Simulation summary

Crystal, Space group, System, Method, Calculated lowest direct bandgap [eV]
rhombohedral cadmium mercury sulfide (Cd3HgS4), #160, -, HSE, 1.443
tetragonal PbSiO4, #113, -, HSE, 1.666
rhombohedral MgCaPH, #166, -, HSE, 3.148
orthorhombic Hg3Cd2S3Se2, #44, +1.2% biaxial strain parallel to (001), r²SCAN, 0.198